Task: estimate the DFT-PBE result for double perovskite AlO6Sr2Ta [#225] (NSP calculation).
Answer: shear modulus 106 GPa and Young's modulus (Y) 262 GPa

Task: estimate the DFT-r2SCAN result for Cr2GaO8Rb [#12].
Answer: crystal density 3.44 g/cm³, decomposition energy (negative if stable) -34 meV atom⁻¹ and cohesion energy 4.74 eV atom⁻¹